First-principles data

crystal & space group & method & remark & result \\
\hline
ordered NaCl$_{0.5}$I$_{0.5}$ & R$\bar{3}$m & DFT (PBEsol) & - & volume 27.9 Å³ per atom \\
ZrSn$_{4}$S$_{8}$Se$_{2}$ & P3m1 & optB88-vdW & - & mean electron effective mass 0.58 electron masses \\
TaIr$_{3}$O$_{8}$ & Cmmm & DFT (PBE) & - & density 10.82 g/cm³; mean distance to the nearest neighbour 1.999 Å; lattice constant a 6.519 Å; lattice constant b 6.628 Å; lattice constant c 6.290 Å; mean distance from the Ir site to its 6 nearest neighbours 2.028 Å \\
MnCoPd3Ni3 & P-4m2 & r2SCAN+rVV10 & - & density of states within about 0.2 eV of the Fermi level 0.567 states/eV per atom; spin polarisation near the Fermi level -54.46 %; largest spin moment on one atom 3.821 μB \\
SnCd2F6 & Cmcm & DFT (PBEsol) & doubtful: it includes the strain energy of another functional's geometry & energy relative to the I4/mmm order -3.091 meV/atom \\
CsAu$_{2}$Br$_{3}$ & Cmcm & DFT (PBEsol) & - & calculated band gap 1.33 eV \\
TiIr$_{3}$O$_{8}$ & P2/m & SevenNet-0 (machine-learned potential) & - & lowest optical phonon at the zone centre (negative if imaginary) -164.7 cm⁻¹ \\
PtCoAl$_{4}$ & I422 & RPBE & - & bulk modulus 117 GPa \\